Calculated properties

When Ta4ScC4 (space group I4/m, no. 87) is calculated with GGA-PBEsol, the rigidity modulus is 172 GPa and the E-modulus is 421 GPa.
When BeSiS3 (space group C222_1, no. 20) is calculated with GW (G₀W₀@r2SCAN), the theoretical energy gap is 4.40 eV.
We ran HSE on Zn8BeAs6 (space group P2_1, no. 4) (temperature: 300) and found that its lattice thermal conductivity along the most conductive direction at 300 K from the Boltzmann transport equation with HSE06 is 1.66 W m⁻¹ K⁻¹, its average isotopically pure lattice thermal conductivity at 300 K (BTE, HSE06) is 1.61 W m⁻¹ K⁻¹, its fractional four-phonon scattering rate Γ4/Γ_tot of heat-carrying phonons at 300 K from the HSE06 Boltzmann transport equation (BTE) is 6.5 %, its phonon mean free path at which the normalized cumulative κL reaches 0.5 (BTE with HSE06, T = 300 K) is 43.1 nm, its a-axis lattice thermal conductivity at 300 K (BTE, HSE06) is 1.55 W m⁻¹ K⁻¹ and its κL along b at 300 K (BTE, HSE06) is 1.62 W m⁻¹ K⁻¹.
When Cm2Fe3Ge (space group R-3m, no. 166) is calculated with r²SCAN, the formation energy from the elements is -0.16 eV per atom.
We ran HSE06, with r2SCAN's spin-orbit correction on Zn5CdSe3S3 (space group P1, no. 1) and found that its theoretical photodiode Eg is 2.45 eV.
We ran r²SCAN on HfLa2O2N2 (space group Pbam, no. 55) and found that its volume per atom is 15.1 Å3/atom.
We ran r2SCAN with spin-orbit coupling on SnBiTe (space group P-3m1, no. 164) and found that its signed inversion gap at the r2SCAN level (positive if normal, negative if inverted) is 0.57 eV.
We ran r2SCAN, with a whole hole on Ru3CuO12 (space group R3c, no. 161) and found that its absorption cross-section at the first O K-edge peak with a full core hole is 1.955 Mb, its O K-edge first-peak energy with a full core hole is 531.7 eV, its energy of the first inflection in the oxygen K-edge XANES in the full core-hole (FCH) approximation is 529.1 eV and its energy of the strongest O K-edge peak (full core hole) is 531.7 eV.